Calculated properties

Task: estimate the non-SCC DFTB (tight binding) result for 2H-SiC (space group P6_3mc) (input structure: wurtzite (B4)).
Answer: relative total energy (R3m phase taken as zero) 8.99 meV per atom

Q: What does GGA-PBE give for ScSe (space group Fm-3m) (on the lattice of ScS)?
A: The DOS within ~0.2 eV of EF is 0.508 states/eV per atom and the Fermi-surface average of vF is 7.464 10⁵ m/s.

Q: What does GGA-PBE give for CaTiAsBr (space group Pmm2)?
A: The DOS within ~0.2 eV of EF is 0.741 states/eV per atom, the Fermi-surface average of vF is 2.694 10⁵ m/s, the spin polarisation in the vicinity of the Fermi level is 74.47 % and the maximum site-projected spin moment is 1.478 μ_B.

Q: What does GGA-PBEsol give for LaLuAl2O6 (space group I-42m) ((001) in-plane biaxial strain of +3%) (remark: doubtful)?
A: The direction-averaged hole mass mh (harmonic mean) is 1.373 mₑ.

Task: estimate the GGA-PBE result for ordered Ba0.5Sr0.5TiO3 (space group P4/mmm) (67% unlike-species pairs, P4/mmm ordering).
Answer: volume 12.7 Å^3/atom

Task: estimate the rev-vdW-DF2 result for Pd3AlPb2Br2 (space group Imm2) (3 GPa).
Answer: largest Br–ligand distance in the first coordination shell 2.868 Å and relative volume change -8.211 %

Q: What does SevenNet-0+D3(BJ) (machine-learned potential) give for ordered Ga0.5Al0.5As (space group P3m1) ((0001) in-plane biaxial strain of +1%)?
A: The energy relative to the unstrained structure is 1.881 meV per atom and the average in-plane stress (σxx + σyy)/2 (tensile > 0) is 1.298 GPa.

Task: estimate the GGA-PBE result for an atomically thin sheet of CaH4ZnO4.
Answer: VBM depth below vacuum 4.36 eV

Task: estimate the GGA-PBEsol result for YBaCuCrO5 (space group P4mm).
Answer: length of lattice vector a 3.855 Å, c-axis length 7.505 Å, calculated density 6.280 g cm⁻³ and nearest-neighbor distance averaged over all atoms 2.048 Å

Task: estimate the PET-OMat-S (machine-learned potential) result for TaMo5N6 (space group Cm).
Answer: volume 10.3 Å^3/atom

Task: estimate the GGA-PBEsol result for Ag2AuCl3 (space group P-3m1).
Answer: formation energy per atom -0.20 eV per atom

Q: What does r²SCAN give for ZrWO5 (space group Pm)?
A: The calculated density is 6.152 g cm⁻³, the nearest-neighbor distance averaged over all atoms is 1.897 Å, the length of lattice vector a is 3.884 Å, the b is 3.794 Å, the c-axis length is 6.553 Å and the conventional unit-cell parameter β is 96.98 degrees.

Task: estimate the WC result for B2AlP2As (space group P3m1) (remark: doubtful).
Answer: electron effective mass m* 0.37 mₑ

Task: estimate the PET-OMat-S (machine-learned potential) result for Al3Ga2Sb3As2 (space group R3m).
Answer: C44 28.31 GPa, polycrystalline Poisson's ratio ν (Hill average) 0.250, HV (empirical estimate) 4.712 GPa, isotropic aggregate VP 4.596 km s⁻¹, S-wave velocity of the polycrystalline material 2.652 km s⁻¹ and Debye temperature ΘD from the average sound velocity 290.3 K

Q: What does LAK give for MgZr2O5 (space group Cmcm)?
A: The volume is 13.7 Å^3/atom.

Q: What does PET-OMat-S (machine-learned potential) give for Pb2CGe (space group P-4m2)?
A: The lowest optical phonon frequency at Γ (imaginary shown as negative) is 59.94 cm⁻¹.

Task: estimate the GGA-PBEsol result for ordered Sc0.5In0.5N (space group R-3m) ((0001) in-plane biaxial strain of +1.6%).
Answer: ε(0) 50.2

Task: estimate the SevenNet-0+D3(BJ) (machine-learned potential) result for TiSiO4 (space group P2/c) (8 GPa).
Answer: volume 9.6 Å^3/atom

When FeNi3 (Pm-3m) is measured, the saturation moment per atom is 1.22 μB (single crystal, 300 K, atomically ordered, volume magnetization).
Task: estimate the GGA-PBE result for L12 FeNi3 (space group Pm-3m).
Answer: net magnetic moment μ 1.18 μB per atom

Q: What does PBE+U give for CaLaCoO4 (space group P2_12_12_1)?
A: The maximum site-projected spin moment is 1.850 μ_B.

Q: What does MACE-MPA-0 (machine-learned potential) give for HfSnO4 (space group P2_1/c)?
A: The volume is 12.7 Å^3/atom.

Q: What does BLYP give for Ga4SbAs3 (space group P-43m) (remark: doubtful; without LO-TO splitting)?
A: The highest optical phonon frequency at Γ is 214 cm⁻¹.

Q: What does rev-vdW-DF2 give for Sc2Ge2Te5 (space group P-3m1) (-0.5% strain applied along the [1-100] axis)?
A: The average transverse strain is 0.117 %.

Task: estimate the HSE06@PBE result for MgCd2ZnSe4 (space group I-4) (+1.2% biaxial strain in the (001) plane).
Answer: calculated lowest direct band-gap energy E_dir 1.862 eV